compound  space group  functional  calculated density [g/cm³]  mean nearest-neighbour (NN) spacing [Å]  unit cell dimension a [Å]  lattice parameter b [Å]  lattice parameter c [Å]  conventional unit-cell parameter β [deg]
BiSb3Se6  Cm  PBE+D3(BJ)  6.504  2.830  18.93  4.052  7.030  97.08
CsGeI3  P21/m  DFT (PBE)  3.945  3.013  7.214  8.457  8.598  109.8